First-principles data

DFT (r2SCAN) predicts that InAu2Sb (Pmmn) has a density of states within about 0.2 eV of the Fermi energy of 0.308 states/eV per atom.
DFT (PBEsol) gives Ca5PdAg4 (P4/mmm) a density of states within about 0.2 eV of the Fermi energy of 0.625 states/eV per atom.
DFT (PBEsol) gives the (11-20) surface of Zr3N2 (R3m) (6.4 Å thick film) a density of states within about 0.2 eV of the Fermi energy of 0.875 states/eV per atom.
DFT (r2SCAN) predicts that a (10-10)-oriented slab of Hf6AgSb2 (≈13-Å-thick layer with the outermost Hf substituted by Sc, indices in the ordered crystal's lattice basis) has a density of states within about 0.2 eV of the Fermi energy of 0.827 states/eV per atom.
DFT (PBEsol) gives the (101) surface of V3B2 (P4/mbm) (5.3 Å thick film) a density of states within about 0.2 eV of the Fermi energy of 0.744 states/eV per atom.
DFT (r2SCAN) predicts that the (100) surface of CaTiIr2Ge (I-4m2) (4.0 Å thick film) has a density of states within about 0.2 eV of the Fermi energy of 0.850 states/eV per atom.
rev-vdW-DF2 predicts that the (101) surface of Y5Pd4In (P4/mmm) (10.3 Å film) has a density of states within about 0.2 eV of the Fermi energy of 0.644 states/eV per atom.
DFT (PBEsol) predicts that ErPdAsP (P4/nmm) has a density of states within about 0.2 eV of the Fermi energy of 1.520 states/eV per atom, a spin polarisation in the vicinity of the Fermi level of -54.92 % and a maximum local spin moment of 2.555 Bohr magnetons.